{"compound": "amorphous HfO2 with 6.7 OH per nm²", "system": "reaction O-H* + Hf(NMe2)4 → O-Hf(NMe2)3* + HNMe2 (Hf(NMe2)4 = tetrakis(dimethylamido)hafnium) at a full inhibitor layer of ethanol (bound by EtOH + OH* → C2H5O* + H2O; 5.9 per nm²), less one molecule per cell,, 1.19 nm² cell", "method": "rev-vdW-DF2//r2SCAN+rVV10", "remark": "not checked against measurements; an unconfirmed saddle; one patch of a glass that a learned potential made", "TS energy relative to separated reactants [eV]": 0.41, "transition-state energy relative to the adsorbed state [eV]": 1.10, "transition-state energy difference between the inhibited and uninhibited surfaces (inhibited − uninhibited, each at its best site) [eV]": 2.08}
{"compound": "amorphous SiO2 with 4.1 OH per nm²", "system": "reaction [C2H3O2]* + Zr(NMe2)4 → NMe2* + [C2H3O2]Zr(NMe2)3 (Zr(NMe2)4 = tetrakis(dimethylamido)zirconium) at a full inhibitor layer of acetic acid (bound by AcOH + OH* → C2H3O2* + H2O; 3.4 per nm²), less one molecule per cell,, 1.45 nm² cell", "method": "HSE06-D3(BJ)//r2SCAN+rVV10", "remark": "not checked against measurements; an unconfirmed saddle; one patch of a glass that a learned potential made; the slab has a lower form", "TS energy relative to separated reactants [eV]": -0.56, "transition-state energy relative to the adsorbed state [eV]": 0.35}
{"compound": "bare Cu(111)", "system": "reaction Ru(dmbd)(CO)3 → Ru(dmbd)(CO)2* + CO* (Ru(dmbd)(CO)3 = tricarbonyl(2,3-dimethylbutadiene)ruthenium) at a full inhibitor layer of butanethiol (bound by BuSH → C4H9S* + ½ H2; 6.1 per nm²), 1.48 nm² cell", "method": "rev-vdW-DF2//r2SCAN+rVV10", "remark": "not checked against measurements; a surface atom is drawn up, over an unknown barrier; from a constrained structure, not a true saddle", "TS energy relative to separated reactants [eV]": 4.32, "transition-state energy relative to the adsorbed state [eV]": 4.70}
{"compound": "a-Si₃N₄ with an areal density of 4.3 per nm² for NH₂ and 4.3 per nm² for NH", "system": "reaction Mo(CO)6 → Mo(CO)5* + CO at a full inhibitor layer of HCOOH (bound by HCOOH + NH2* → CHO2* + NH3; 4.3 per nm²), supercell area of 1.16 nm²", "method": "rev-vdW-DF2//r2SCAN+rVV10", "remark": "not checked against measurements; an unconfirmed saddle; its edge-sharing tetrahedra may be unusually reactive; one patch of a glass that a learned potential made; the slab has a lower form", "TS energy relative to separated reactants [eV]": 0.92, "transition-state energy relative to the adsorbed state [eV]": 1.39, "transition-state energy difference between the inhibited and uninhibited surfaces (inhibited − uninhibited, each at its best site) [eV]": 0.26}